Calculated properties

## amorphous form of InGaZnO<sub>4</sub>, 16 O atoms (those within 4 Å of the defect) at an O vacancy holding two H (charge 0; as two H on metals; the missing O was bonded to 1 Ga and 3 Zn; nearest metals Zn at 1.7 Å, Zn at 1.9 Å, Zn at 2.5 Å, Ga at 3.1 Å and In at 3.4 Å)
r²SCAN results
remark: not checked against measurements; a learned potential made the glass
site-averaged initial-state O 1s CLBE shift relative to the same sites without the defect: -0.12 eV